## (010)-oriented GaAl₂PAs₂ surface in Imm2, 12.0 Å thin film
PBE+SOC results
electron affinity: 4.13 eV

## TaWN2 in P-6m2, O substituting for N, 12.5% O
r²SCAN results
lattice constant a: 2.908 Å
lattice constant c: 5.827 Å
mean distance from the doped site to its 6 nearest neighbours: 2.290 Å
change in volume per atom: 1.383 %

## Na₄SeSO₈ in F222, N incorporated on the O sublattice (N_O) (4-fold site), 1/16 substitution
r²SCAN results
calculated widest gap near the Fermi level: 2.489 eV
calculated gap between filled and empty levels: 1.658 eV

## Ti2GeSi3 in P2/c, (001) surface, 4.3 Å film
PBEsol results
density of states within about 0.2 eV of the Fermi level: 0.769 states/eV per atom

## Rb₄AlGa₃O₈ in P4̄m2
PBE results
remark: doubtful: it includes the strain energy of another functional's geometry
formation energy: -1.87 eV per atom

## MnVC2 in P-6m2
PBEsol results
lattice constant a: 2.683 Å
lattice constant c: 5.280 Å

## WMo₃SeTe₇ in P3m1
HSE06 results
calculated widest gap near the Fermi level: 0.954 eV
calculated gap between filled and empty levels: 0.954 eV

## (100)-oriented GaAl₄P₅ surface in Imm2, 3.9 Å thin film
HSE06@PBE results
ionization energy: 6.49 eV

## Cd₂PCl in P3m1, freestanding sheet, 2 layers thick
PBE+D3(BJ) results
cleavage energy: 0.32 J/m²

## Nb6C5N in P-31m
PBEsol results
density: 8.040 g/cm³
mean distance to the nearest neighbour: 2.212 Å
lattice constant a: 5.320 Å
lattice constant c: 5.322 Å
mean distance from N to its 6 nearest neighbours: 2.226 Å
mean distance from C to its 6 nearest neighbours: 2.215 Å

## HfSnS₄ in Imma, Ga incorporated on the Sn sublattice (Ga_Sn), 1/4 substitution
PBEsol results
substitution energy: 0.55 eV

## (111)-oriented Cu3Au-type HfRh₃ surface, 6.7 Å thin film
r²SCAN results
mean distance to the nearest neighbour: 2.708 Å
distance between the film's outermost nuclei: 4.399 Å
shortest distance between two atoms: 2.694 Å